Computed values

We ran HSE06 on Ta2V2CN (P-3m1) and found that its heat of formation is -0.82 eV per atom. We ran HSE06 on W4CuGa (I422) and found that its heat of formation is 0.36 eV per atom. We ran r2SCAN+D3(BJ) on MgIn2Se2S2 (P1) (remark: doubtful: it includes the strain energy of another functional's geometry) and found that its heat of formation is -0.99 eV per atom. When Cr2GaC (R3m) is calculated with MACE-MPA-0 (machine-learned potential), the heat of formation is -0.17 eV per atom. We ran PBEsol on BaCaLa2Cu (P4/mmm) and found that its heat of formation is 0.11 eV per atom. We ran PBEsol on Ga2GeS (I-42d) and found that its heat of formation is -0.31 eV per atom. When Y2PtAl3 (R-3m) is calculated with MACE-MPA-0 (machine-learned potential), the heat of formation is -0.82 eV per atom. We ran r2SCAN+D3(BJ) on AlGaSnI6 (R3) and found that its heat of formation is -0.83 eV per atom. When GaB2N2Sb (P3m1) is calculated with BEEF-vdW, the heat of formation is 0.20 eV per atom. When Nb2AuC (R-3m) is calculated with SevenNet-0 (machine-learned potential), the heat of formation is -0.49 eV per atom. We ran PBEsol on YInTe2 (R-3m) and found that its heat of formation is -0.96 eV per atom. We ran MACE-MPA-0 (machine-learned potential) on BaAu2SiTe4 (I222) and found that its heat of formation is -0.53 eV per atom.